Calculated properties

compound & symmetry & functional & result \\
\hline
Al2(SeO3)3 & P63/m & r²SCAN & hole self-trapping energy 0.65 eV; depth of the self-trapped hole's level 1.71 eV \\
trigonal K$_{3}$NaCr$_{2}$O$_{8}$ & - & r²SCAN & hole self-trapping energy 0.69 eV; depth of the self-trapped hole's level 1.63 eV \\
CsLiF2 & C2/c & r²SCAN & hole self-trapping energy 1.59 eV; depth of the self-trapped hole's level 4.31 eV \\
lithium orthomolybdate (Li$_{2}$MoO$_{4}$) & Fd$\bar{3}$m, no. 227 & r²SCAN & hole self-trapping energy 0.61 eV; depth of the self-trapped hole's level 1.63 eV \\
β-Zn2P2O7 & C2/m & r²SCAN & hole self-trapping energy 0.65 eV; depth of the self-trapped hole's level 2.41 eV \\
CsInO2 & P63/mmc & r2SCAN+rVV10 & hole self-trapping energy 0.36 eV; depth of the self-trapped hole's level 1.19 eV \\
caesium tetrachlorozincate (Cs$_{2}$ZnCl$_{4}$) & P2$_{1}$/m, no. 11 & r2SCAN+rVV10 & hole self-trapping energy 0.81 eV; depth of the self-trapped hole's level 2.45 eV \\
lithium calcium orthosilicate (Li$_{2}$CaSiO$_{4}$) & I$\bar{4}$2m, no. 121 & r²SCAN & hole self-trapping energy 0.71 eV; depth of the self-trapped hole's level 2.18 eV \\
ZnPtF$_{6}$ & R$\bar{3}$, no. 148 & r²SCAN & hole self-trapping energy 0.64 eV; depth of the self-trapped hole's level 1.57 eV \\
TlSbF6 & R-3 & r²SCAN & hole self-trapping energy 1.24 eV; depth of the self-trapped hole's level 2.86 eV \\
orthorhombic calcium zirconium trioxide & - & r²SCAN & hole self-trapping energy 0.70 eV; depth of the self-trapped hole's level 1.92 eV \\
Sc$_{3}$AlO$_{6}$ & R$\bar{3}$, no. 148 & r²SCAN & hole self-trapping energy 0.47 eV; depth of the self-trapped hole's level 1.53 eV \\
BIBO (BiB$_{3}$O$_{6}$) & R$\bar{3}$, no. 148 & r2SCAN+rVV10 & hole self-trapping energy 0.39 eV; depth of the self-trapped hole's level 2.22 eV \\
xenotime yttrium(III) phosphate & I4$_{1}$/amd, no. 141 & r²SCAN & hole self-trapping energy 0.53 eV; depth of the self-trapped hole's level 1.71 eV \\
Cs$_{2}$HgO$_{2}$ & I4/mmm, no. 139 & r2SCAN+rVV10 & hole self-trapping energy 0.22 eV; depth of the self-trapped hole's level 0.75 eV \\
MgCdF4 & P2/c & r²SCAN & hole self-trapping energy 1.17 eV; depth of the self-trapped hole's level 3.25 eV \\
scheelite-type potassium tetraoxotechnetate(VII) & - & r²SCAN & hole self-trapping energy 0.74 eV; depth of the self-trapped hole's level 2.13 eV \\
potassium hexafluorobismuthate(V) & R-3m & r²SCAN & hole self-trapping energy 1.28 eV; depth of the self-trapped hole's level 3.73 eV \\
CaYOF$_{3}$ & P4/nmm, no. 129 & r2SCAN+rVV10 & hole self-trapping energy 0.87 eV; depth of the self-trapped hole's level 2.33 eV; hole hopping barrier 0.02 eV \\
rubidium cadmium tribromide (RbCdBr$_{3}$) & Pnma, no. 62 & r2SCAN+rVV10 & hole self-trapping energy 0.63 eV; depth of the self-trapped hole's level 2.12 eV \\
Ga$_{2}$SiO$_{5}$ & P$\bar{1}$, no. 2 & r²SCAN & hole self-trapping energy 0.72 eV; depth of the self-trapped hole's level 2.08 eV \\
CsPbTeF7 & Pmn21 & r²SCAN & hole self-trapping energy 1.30 eV; depth of the self-trapped hole's level 2.99 eV; hole hopping barrier 0.27 eV \\
orthorhombic sodium metatantalate & Pnma, no. 62 & r²SCAN & hole self-trapping energy 0.58 eV; depth of the self-trapped hole's level 1.80 eV \\
GeSiO4 & I41md & r²SCAN & hole self-trapping energy 0.06 eV; depth of the self-trapped hole's level 0.91 eV \\
Li4BrCl3 & P-43m & r²SCAN & hole self-trapping energy 1.00 eV; depth of the self-trapped hole's level 3.00 eV \\
thallium(I) hexafluoroarsenate (TlAsF$_{6}$) & R$\bar{3}$, no. 148 & r²SCAN & hole self-trapping energy 1.27 eV; depth of the self-trapped hole's level 3.10 eV \\
K$_{2}$H$_{2}$TeO$_{5}$ & P$\bar{1}$, no. 2 & r²SCAN & hole self-trapping energy 1.29 eV; depth of the self-trapped hole's level 3.03 eV \\
rhombohedral barium metatitanate & - & r²SCAN & hole self-trapping energy 0.29 eV; depth of the self-trapped hole's level 1.11 eV \\
barium metasilicate (BaSiO$_{3}$) & R$\bar{3}$m, no. 166 & r²SCAN & hole self-trapping energy 0.55 eV; depth of the self-trapped hole's level 2.00 eV \\
Sr$_{2}$TeCl$_{2}$ & P$\bar{3}$m1, no. 164 & r2SCAN+rVV10 & hole self-trapping energy 0.18 eV; depth of the self-trapped hole's level 0.67 eV \\